DFT results

Lu2GeSiO7 (Cm), neutral H interstitial, 33-atom cell; DD-RSH-CAM; calculated maximum gap around the Fermi energy 4.360 eV; calculated E_LUMO − E_HOMO 2.989 eV; net spin magnetisation per cell 1 μ_B; largest atomic spin magnetic moment 0.198 μ_B
Cl1 Fe1 Li1 Mo1 O4 (P21/m); r2SCAN+rVV10; calculated maximum gap around the Fermi energy 1.018 eV; calculated E_LUMO − E_HOMO 0.386 eV
ordered In0.25Al0.75P0.5As0.5 (P-4m2), As_Al (q = 0) defect (next to 2 As and 2 P), 32-atom simulation cell; HSE; calculated maximum gap around the Fermi energy 0.235 eV; calculated E_LUMO − E_HOMO 0.130 eV
Mg1 Ni2 O4 (I41/amd), Ca_Mg defect, 1 out of 4; B3LYP; calculated maximum gap around the Fermi energy 2.306 eV; calculated E_LUMO − E_HOMO 2.306 eV; net spin magnetisation per cell 8 μ_B; largest atomic spin magnetic moment 0.872 μ_B
ZnSiO3 (zinc metasilicate) (R32), V_Si (q = 0) defect, 40-atom simulation cell; r²SCAN; calculated maximum gap around the Fermi energy 3.941 eV; calculated E_LUMO − E_HOMO 0.000 eV
Al2 Mg1 Se4 (P-42m); B1WC; calculated maximum gap around the Fermi energy 2.998 eV; calculated E_LUMO − E_HOMO 2.998 eV
Cd2SnO4 (cadmium orthostannate) (Pbam), Mo_Sn defect, 1 out of 4; ωB97X (remark: doubtful: the moment doesn't fit the electron count, so bands are partly filled on this k-mesh); calculated maximum gap around the Fermi energy 2.442 eV; calculated E_LUMO − E_HOMO 0.000 eV; net spin magnetisation per cell 1.5 μ_B; largest atomic spin magnetic moment 1.351 μ_B
La1 P1 Se1 Sr1 (R3m), Sr_i (q = 0) defect, 28-atom simulation cell; r²SCAN; calculated maximum gap around the Fermi energy 1.336 eV; calculated E_LUMO − E_HOMO 0.000 eV
ordered PbSe0.8Te0.2 (I4/mmm), He_i (q = 0) defect, 30-atom simulation cell; HSE; calculated maximum gap around the Fermi energy 0.698 eV; calculated E_LUMO − E_HOMO 0.698 eV
ordered CdS0.75Se0.25 (P-4m2), V_S (q = 0) defect (site 2 of 2), 32-atom simulation cell; HSE; calculated maximum gap around the Fermi energy 2.098 eV; calculated E_LUMO − E_HOMO 2.098 eV
ordered K0.5Li0.5CuBr2 (I222), Na_Li defect, 1 out of 4; GGA-PBEsol; calculated maximum gap around the Fermi energy 1.976 eV; calculated E_LUMO − E_HOMO 1.976 eV
Ga1 P1 S1 Se3 (P1), Te_S defect, 1 out of 6; r2SCAN0; calculated maximum gap around the Fermi energy 3.239 eV; calculated E_LUMO − E_HOMO 3.239 eV
cristobalite-type germania (P41212), H_O defect, 1 out of 16; GGA-PBEsol; calculated maximum gap around the Fermi energy 2.167 eV; calculated E_LUMO − E_HOMO 0.308 eV [experiment: undoped GeO2 (rutile, P42/mnm): band gap 4.68 eV]
Fr2NiCl6 (Fm-3m), neutral Cu interstitial, 36-atom cell; rMS-RPBEl (remark: doubtful); calculated maximum gap around the Fermi energy 0.636 eV; calculated E_LUMO − E_HOMO 0.636 eV
Ag3 Bi2 Cs1 Rb2 (R-3m), V_Rb (q = 0) defect, 32-atom simulation cell; HSE; calculated maximum gap around the Fermi energy 1.230 eV; calculated E_LUMO − E_HOMO 0.000 eV
BaSr2CrF8 (P-1), neutral Ba-on-Sr antisite, 36-atom cell; HSE; calculated maximum gap around the Fermi energy 4.672 eV; calculated E_LUMO − E_HOMO 4.672 eV; net spin magnetisation per cell 12 μ_B; largest atomic spin magnetic moment 3.297 μ_B